DFT results

NbCa2N3(110) slab [C2/c, monoclinic], 10.8 Å film / HSE06 / surface energy: 1.27 J/m²
Ga2In2Mg7(100) slab [C2/m, monoclinic], 10.3 Å film / rMS-RPBEl (remark: doubtful: it includes the strain energy of another functional's geometry) / surface energy: 0.72 J/m²